{"compound": "Ti₄O₅", "space_group": "I4/m", "system": "3 GPa", "method": "PBE", "density of electronic states g(E) within roughly 0.2 eV on either side of the Fermi level [states/eV per atom]": 0.436}
{"compound": "NiLaBN", "space_group": "P4/nmm", "system": "under biaxial strain of +0.8% in the (110) plane", "method": "PBE", "density of electronic states g(E) within roughly 0.2 eV on either side of the Fermi level [states/eV per atom]": 0.439}
{"compound": "MoSnS₄", "space_group": "Cm", "method": "PBE+D3(BJ)", "density of electronic states g(E) within roughly 0.2 eV on either side of the Fermi level [states/eV per atom]": 0.333}
{"compound": "CoPdNi2Ge4", "space_group": "Pm", "method": "PBE", "density of electronic states g(E) within roughly 0.2 eV on either side of the Fermi level [states/eV per atom]": 0.314}
{"compound": "CoRh", "space_group": "R-3m", "system": "+2% strain applied along the [11-20] axis", "method": "PBEsol", "density of electronic states g(E) within roughly 0.2 eV on either side of the Fermi level [states/eV per atom]": 1.520, "avg. Fermi velocity vF [10⁵ m/s]": 3.406, "spin polarization ratio near the Fermi energy [%]": -30.58, "maximum site-projected spin moment [Bohr magnetons]": 1.887}
{"compound": "GeCSi₆", "space_group": "Pm", "system": "(001) biaxial strain, ε∥ = -4.5%, ε⊥ = 0", "method": "revPBE", "density of electronic states g(E) within roughly 0.2 eV on either side of the Fermi level [states/eV per atom]": 0.152}
{"compound": "MoTaS₄", "space_group": "P-6m2", "method": "rVV10", "density of electronic states g(E) within roughly 0.2 eV on either side of the Fermi level [states/eV per atom]": 0.396}
{"compound": "CdCuS₂", "space_group": "P-4m2", "system": "6 GPa", "method": "LDA", "density of electronic states g(E) within roughly 0.2 eV on either side of the Fermi level [states/eV per atom]": 0.684, "avg. Fermi velocity vF [10⁵ m/s]": 3.362}
{"compound": "Fe₂BaP₂", "space_group": "I4/mmm", "method": "PW91", "density of electronic states g(E) within roughly 0.2 eV on either side of the Fermi level [states/eV per atom]": 0.502}
{"compound": "Cr₂PI", "space_group": "Pmn2₁", "method": "PBE", "density of electronic states g(E) within roughly 0.2 eV on either side of the Fermi level [states/eV per atom]": 0.673, "maximum site-projected spin moment [Bohr magnetons]": 3.085}
{"compound": "CuAl", "space_group": "P-6m2", "system": "+2% strain applied along the [1-100] axis", "method": "LDA", "density of electronic states g(E) within roughly 0.2 eV on either side of the Fermi level [states/eV per atom]": 0.231, "avg. Fermi velocity vF [10⁵ m/s]": 8.340, "E(ε) − E(0) [meV/atom]": 1.702}
{"compound": "NiPdFe", "space_group": "Imm2", "system": "-3% strain applied along the [010] axis", "method": "r2SCAN", "density of electronic states g(E) within roughly 0.2 eV on either side of the Fermi level [states/eV per atom]": 0.522, "avg. Fermi velocity vF [10⁵ m/s]": 4.677, "spin polarization ratio near the Fermi energy [%]": -49.54, "maximum site-projected spin moment [Bohr magnetons]": 3.177}
{"compound": "Bi₂Mg₂Cd", "space_group": "P-3m1", "method": "LDA", "density of electronic states g(E) within roughly 0.2 eV on either side of the Fermi level [states/eV per atom]": 0.312, "G_Hill [GPa]": 7.27, "E_Hill [GPa]": 20.70, "single-crystal elastic constant C11 [GPa]": 56.18, "single-crystal elastic constant C12 [GPa]": 48.77, "single-crystal elastic constant C13 [GPa]": 32.69}
{"compound": "Ga₂In₂N₃As", "space_group": "P3m1", "system": "4 GPa", "method": "r2SCAN+rVV10", "remark": "doubtful: the k-mesh, or the interpolation on it, may be too coarse", "density of electronic states g(E) within roughly 0.2 eV on either side of the Fermi level [states/eV per atom]": 0.179}
{"compound": "GaCuTe₂", "space_group": "R3m", "method": "PBE", "density of electronic states g(E) within roughly 0.2 eV on either side of the Fermi level [states/eV per atom]": 0.208, "avg. Fermi velocity vF [10⁵ m/s]": 3.466}
{"compound": "rock salt LaP", "system": "(001) biaxial strain, ε∥ = +3%, ε⊥ = 0", "method": "PBEsol", "remark": "doubtful", "density of electronic states g(E) within roughly 0.2 eV on either side of the Fermi level [states/eV per atom]": 0.097}
{"compound": "MoTi", "space_group": "Pm-3m", "method": "MS2", "density of electronic states g(E) within roughly 0.2 eV on either side of the Fermi level [states/eV per atom]": 1.790, "avg. Fermi velocity vF [10⁵ m/s]": 4.051}
{"compound": "ordered Ga₀.₇₅Al₀.₂₅", "space_group": "I4/mmm", "method": "PBEsol", "density of electronic states g(E) within roughly 0.2 eV on either side of the Fermi level [states/eV per atom]": 0.416, "avg. Fermi velocity vF [10⁵ m/s]": 14.10}
{"compound": "NiPtIrFe₃", "space_group": "P4mm", "method": "r2SCAN", "remark": "not the ground state", "density of electronic states g(E) within roughly 0.2 eV on either side of the Fermi level [states/eV per atom]": 0.900, "spin polarization ratio near the Fermi energy [%]": -72.18, "maximum site-projected spin moment [Bohr magnetons]": 3.305}
{"compound": "ordered PtGe₀.₅Si₀.₅", "space_group": "P2₁/m", "system": "(001) biaxial strain, ε∥ = +1%, ε⊥ = 0", "method": "r2SCAN", "density of electronic states g(E) within roughly 0.2 eV on either side of the Fermi level [states/eV per atom]": 0.234}
{"compound": "NiVGe₂Si₂", "space_group": "F222", "method": "PBEsol", "density of electronic states g(E) within roughly 0.2 eV on either side of the Fermi level [states/eV per atom]": 0.822}
{"compound": "ordered Ta₀.₂Nb₀.₈N", "space_group": "C2/m", "system": "5 GPa", "method": "PBEsol", "density of electronic states g(E) within roughly 0.2 eV on either side of the Fermi level [states/eV per atom]": 0.402}
{"compound": "Cu₅AgPt₂", "space_group": "Cmmm", "system": "(010) biaxial strain, ε∥ = +1.5%, ε⊥ = 0", "method": "PBE", "remark": "doubtful", "density of electronic states g(E) within roughly 0.2 eV on either side of the Fermi level [states/eV per atom]": 0.370}
{"compound": "bcc Mo", "method": "PW91", "density of electronic states g(E) within roughly 0.2 eV on either side of the Fermi level [states/eV per atom]": 0.641, "avg. Fermi velocity vF [10⁵ m/s]": 7.708}
{"compound": "NbMoS2Se2", "space_group": "P-6m2", "system": "+3% biaxial strain in the (0001) plane", "method": "LDA", "density of electronic states g(E) within roughly 0.2 eV on either side of the Fermi level [states/eV per atom]": 0.507}
{"compound": "FePd₃", "space_group": "Pm-3m", "system": "same cell size and shape as Ni₃Fe", "method": "revPBE", "density of electronic states g(E) within roughly 0.2 eV on either side of the Fermi level [states/eV per atom]": 0.786, "avg. Fermi velocity vF [10⁵ m/s]": 3.125, "spin polarization ratio near the Fermi energy [%]": -49.77, "maximum site-projected spin moment [Bohr magnetons]": 2.935, "experimental value": "unstrained FePd3 (ordered, Pm-3m): ordered moment = 3.1 μB (for Fe)"}
{"compound": "SiGe", "space_group": "R-3m", "system": "on the lattice of SiSn", "method": "LDA", "remark": "doubtful", "density of electronic states g(E) within roughly 0.2 eV on either side of the Fermi level [states/eV per atom]": 0.070}
{"compound": "NiTiHf₂Si₄", "space_group": "Pm", "method": "WC", "density of electronic states g(E) within roughly 0.2 eV on either side of the Fermi level [states/eV per atom]": 0.516}
{"compound": "ordered Hf₀.₅Ti₀.₅IrSi₂", "space_group": "Pm", "system": "-1% strain applied along the [010] axis", "method": "SCAN", "density of electronic states g(E) within roughly 0.2 eV on either side of the Fermi level [states/eV per atom]": 0.496}
{"compound": "Cu₂NF", "space_group": "P-4m2", "method": "r2SCAN+rVV10", "density of electronic states g(E) within roughly 0.2 eV on either side of the Fermi level [states/eV per atom]": 0.312, "avg. Fermi velocity vF [10⁵ m/s]": 3.633}
{"compound": "Cu₄Ni", "space_group": "R-3m", "system": "-2.4% strain applied along the [0001] axis", "method": "PBEsol", "density of electronic states g(E) within roughly 0.2 eV on either side of the Fermi level [states/eV per atom]": 0.476, "E(ε) − E(0) [meV/atom]": 6.465}
{"compound": "BaSrMo2O6", "space_group": "P4/mmm", "system": "-3.6% biaxial strain in the (001) plane, other dimensions held", "method": "PBEsol", "density of electronic states g(E) within roughly 0.2 eV on either side of the Fermi level [states/eV per atom]": 0.313, "⟨σ∥⟩ (tension positive) [GPa]": -22.65}